compound  symmetry  system  theory  remark  result
Sr2ZnGe2O7  P-421m  -  r²SCAN  -  phonon frequency ω of the mode with the highest Raman intensity 770 cm⁻¹; percent of the area under the Raman spectrum due to the strongest band 39; scattering efficiency of the strongest Raman line 95 ×10⁻⁹ per cm per sr; summed Raman efficiency ΣS_i (all peaks) 240 ×10⁻⁹ per cm per sr; isotropic average of the electronic dielectric tensor 3.06
orthorhombic SrP8N14  Cmcm  -  r²SCAN  without LO-TO splitting  top zone-centre optical mode 1579 cm⁻¹
MgMnTe2  P-4m2  at 300 K  r²SCAN+rVV10  -  phonon thermal conductivity 10 W m⁻¹ K⁻¹; lattice thermal conductivity without isotope scattering 11 W m⁻¹ K⁻¹; κph with boundary scattering for 100 nm grains 4.1 W m⁻¹ K⁻¹; lattice heat diffusivity 8.5 mm²/s; CV 1.22 MJ/(m³ K); heat-capacity-weighted anharmonic linewidth-to-frequency ratio in percent 1.0
β-MoB  Cmcm  -  r²SCAN  -  avg. on-site spring constant k of Mo 281 N/m; avg. on-site spring constant k of B 211 N/m
Mn2VSbO6  P21/c  at 300 K  r²SCAN+U  -  3rd-order/2nd-order force ratio in percent for thermal displacements with classical statistics 15; four-phonon scattering as a percentage of all scattering of heat-carrying phonons 17; percentage contribution of tunneling to thermal conductivity 12
YCuPb  P63mc  electrons  HSE06 + spin-orbit coupling  -  thermoelectric power (TEP) at 300 K with doping of 1e+18 per cubic centimetre -15 μV K⁻¹; thermoelectric power (TEP) at 300 K with doping of 1e+19 per cubic centimetre -15 μV K⁻¹; thermoelectric power (TEP) at 300 K with doping of 1e+20 per cubic centimetre -15 μV K⁻¹; thermoelectric power (TEP) at 300 K with doping of 1e+21 per cubic centimetre -14 μV K⁻¹
Cs2GeS4  C2/m  -  r²SCAN+rVV10  -  root-mean-square displacement of cesium atoms along a at 298 K 0.156 Å; rms vibrational amplitude of Cs in the b direction at 298 K 0.167 Å; root mean square atomic displacement (Cs, ∥ c, 298 K) 0.150 Å; root-mean-square displacement of germanium atoms along a at 298 K 0.122 Å; rms vibrational amplitude of Ge in the b direction at 298 K 0.138 Å; root mean square atomic displacement (Ge, ∥ c, 298 K) 0.125 Å
tetragonal vanadyl molybdate (VMoO5)  P4/n  at 300 kelvin  r²SCAN+U+rVV10  -  phonon thermal conductivity 5.7 W m⁻¹ K⁻¹; lattice thermal conductivity without isotope scattering 5.8 W m⁻¹ K⁻¹; κph with boundary scattering for 100 nm grains 4.1 W m⁻¹ K⁻¹; lattice heat diffusivity 2.4 mm²/s; CV 2.37 MJ/(m³ K); heat-capacity-weighted anharmonic linewidth-to-frequency ratio in percent 1.8